GeH4/NiSi(010) adsorption system, bare substrate, Pnma axes with b < a and b < c, undissociated, 0.89 molecules/nm² by r2SCAN+rVV10 (remark: partly dissociated, with a bond stretched by over 18%; the thin slab distorts; the surface is metastable, as it has a lower form; at best metastable, as a reacted form is lower in r2SCAN+rVV10) => shortest bond from adsorbate Ge to surface Ni 2.35 angstrom, shortest bond from adsorbate H to surface Ni 1.55 angstrom, largest change in germanium-hydrogen bond length on adsorption 0.314 angstrom
gas-phase ion-pair formation e⁻ + YH(NHMe)2 → YH(NHMe)⁻ + NHMe⁺ (rearranged) + e⁻ by ωB97M-V//ωB97X-D3(BJ) (remark: not checked against measurements) => thermodynamic energy threshold E_thr at 0 K 9.14 eV
fluorinated monoclinic HfO2(-111), with 18.3 F per nm², ligand transfer F* + SiCl4 → Cl* + SiFCl3, which hands Cl to a top Hf atom (originally bonded to 5 F and 3 O; already with 2 Cl in place of as many F; already 2.8 Å from its original site), 1.31 nm² cell by HSE06-D3(BJ)//r2SCAN+rVV10 (remark: r2SCAN+rVV10 missed its lab check on barriers; a higher saddle may lie on the way; the barrier may be largely the molecule's release from another site; the starting surface has a lower form; the surface is metastable, as it has a lower form) => intrinsic activation energy (relative to the adsorbed reactant) 1.09 eV, energy of the TS referenced to the separated reactants 0.44 eV, reverse barrier height referenced to the adsorbed products 1.46 eV, overall activation barrier including product desorption (maximum energy increase from any state to a subsequent one) 1.09 eV
CH3NH2/Cu(111) by rev-vdW-DF2 (remark: this method missed its lab check) => E_ad (negative = bound) -0.83 eV, energy of formation from CH4(g), NH3(g) and H2(g) 0.21 eV
isolated neutral He–Mo atom pair, lowest-lying electronic state obtained by scalar-relativistic r2SCAN => relative energy E_rel of the second-lowest vs. the lowest electronic configuration found at 0.3 Å 0.66 eV, relative energy E_rel of the second-lowest vs. the lowest electronic configuration found at 0.35 Å 0.50 eV, relative energy E_rel of the second-lowest vs. the lowest electronic configuration found at 0.4 Å 0.17 eV, relative energy E_rel of the second-lowest vs. the lowest electronic configuration found at 0.45 Å 0.09 eV, relative energy E_rel of the second-lowest vs. the lowest electronic configuration found at 0.5 Å 0.27 eV, relative energy E_rel of the second-lowest vs. the lowest electronic configuration found at 0.6 Å 0.41 eV
(001)-oriented TiO2/ZrO2 superlattice in the rutile structure, 1 and 3 cation planes in turn, stress-free, space group Cmmm by r2SCAN+rVV10 (remark: not checked against measurements) => effective coordination number of Ti 6, largest deviation of Ti from its ideal lattice site 0.00 angstrom, largest deviation of O from its ideal lattice site 0.10 angstrom
polar orthorhombic (space group No. 29) ZrO2 co-substituted with Gd (6.25% of cation sites) and Ga (6.25% of cation sites) plus compensating O-site vacancies (3.12% of O sites), 0 GPa, Zr28Gd2Ga2O62 quasirandom supercell, single configuration, single domain, 1-axis on the long axis, 3-axis on the polarization vector as defined from cubic fluorite by GGA-PBEsol (remark: not checked against measurements; functionals disagree widely) => film piezoelectric modulus d33,f under substrate clamping, along c -1.92 pm/V
Mg/Si co-substituted wurtzite AlN with cation-site fractions of 8.33% Mg and 8.33% Si, (0001)-oriented film at +1% biaxial strain, single Al40Mg4Si4N48 special quasirandom structure, monodomain by LDA (remark: not checked against measurements) => elastic modulus C11 362 GPa, elastic modulus C12 126 GPa, elastic modulus C13 110 GPa, elastic modulus C33 320 GPa, elastic modulus C44 115 GPa
CH2CCHC/Rh(111) by rev-vdW-DF2 => shortest C–Rh bond length between adsorbate and surface 1.94 angstrom, longest intra-adsorbate C-C bond length 1.45 angstrom, r(C–H) within the adsorbate 1.10 angstrom
reaction Ru(dmpd)* + O* → Ru(CH3C(CH2)CHC(CH2)CH2)* + OH* on Ru(10-15), dmpd: 2,4-dimethylpentadienyl by rev-vdW-DF2 (remark: this method puts whole depositions too far uphill) => ΔE_rxn (species adsorbed separately) 0.20 eV
decomposition of surface-bound Mo(CH2CHCH2)2 to surface-bound Mo(CH2CHCH2)(CH2CHCH) and hydrogen adatom on Mo(110) by optB88-vdW//rev-vdW-DF2 (remark: the same calculation in rev-vdW-DF2 missed its lab check) => energy barrier for the surface reaction from the adsorbed initial state 0.65 eV
amorphous phase of In-Ga-Zn-O with 1:3:2 cation stoichiometry, O atom (bonded to 2 Ga and 1 Zn; 2.63 Å from the defect) at an O vacancy (charge +2; the missing O was bonded to 2 In, 1 Ga and 1 Zn; nearest metals In at 2.1 Å, Ga at 2.2 Å, Zn at 2.5 Å, Zn at 3.6 Å and In at 3.6 Å) by r²SCAN (remark: such values missed their lab check; a learned potential made the glass) => ¹⁷O quadrupolar coupling constant C_Q -3.05 MHz, asymmetry parameter of the nuclear quadrupole interaction 0.60